Simulation summary

RPBE//rev-vdW-DF2 run on dissociation of Al(acac)I2* into Al(acac)I* and I* on Al/Co-terminated CoAl(110), acac: acetylacetonate (remark: this method puts whole depositions too far uphill; an adsorbate has partly split; a pose with a barely broken bond is lower) finished: reaction energy relative to isolated adsorbed species, without coadsorbate interactions = 0.09 eV
DFT (r2SCAN) run on low-density amorphous InGaZnO4 (5.53 g/cm³), O atom (bonded to 2 Ga and 2 Zn; 2.82 Å from the defect) at interstitial H (charge -1; as a hydroxyl; nearest metals Ga at 2.4 Å, Ga at 2.5 Å, Zn at 2.5 Å, Zn at 2.7 Å and In at 2.9 Å) (remark: such values missed their lab check; a learned potential made the glass; metals trap two of the electrons, and in HSE06 such forms are almost never as stable as charge +1; includes a lasting rearrangement of the glass; the sign means little, as η is near 1) finished: ¹⁷O NMR quadrupolar coupling parameter C_Q = -2.31 MHz, electric-field-gradient (EFG) asymmetry η = 0.99